We ran PBE+D3(BJ) on Sb10S3 [R-3m, #166] and found that its formation energy per atom is -0.11 eV per atom.
We ran PET-MAD-S 1.6 (machine-learned potential) on AuScZn2 [Fm-3m, #225] and found that its formation energy per atom is -0.49 eV per atom.
When KYHf2O6 [P4/mmm, #123] is calculated with WC (remark: doubtful: it includes the strain energy of another functional's geometry), the formation energy per atom is -3.34 eV per atom.
We ran DFT-PBEsol on ordered Hg0.5Zn0.5Se [P63mc, #186] and found that its formation energy per atom is -0.41 eV per atom.